Simulation summary

ZnMn2N [Cmcm] by r2SCAN (remark: metallic, and in good metals electrons carry most of the heat) -> Pugh's ductility index (B/G) 1.17, longitudinal wave velocity 5.71 km s⁻¹, transverse speed of sound 3.61 km s⁻¹, mean sound speed 3.97 km s⁻¹, Debye temperature T_D 519 K, minimum lattice thermal conductivity 1.4 W/m·K
Re6Cs4S13 [C2/c] by r²SCAN+rVV10 -> CBM effective mass 3.40 mₑ